Simulation summary

formula	space group	functional	result
GeHfO3	Pm-3m	DFT (PBE)	mass density 7.224 g/cm³; mean nearest-neighbour distance 2.218 Å; lattice parameter a 4.097 Å; average of the 6 shortest interatomic distances from the Hf site 2.048 Å
Hf8C5	R-3m	DFT (PBE)	mass density 12.41 g/cm³; mean nearest-neighbour distance 2.275 Å; lattice parameter a 6.564 Å; unit-cell parameter c 16.01 Å; average distance from the Hf site to its first coordination shell 2.288 Å